Computed values

Rh deposited on Rh(100) at 570 K at a rate of 0.05 ML/s / VASP (PBE) / adatom diffusion barrier on a flat terrace: 0.800 eV / step-descent barrier: 1.03 eV / log₁₀ of the surface density of islands in 1/cm²: 12.19 / uncovered seed fraction at 1 ML: 29.7 % / atoms exchanged into the seed: 0.0 %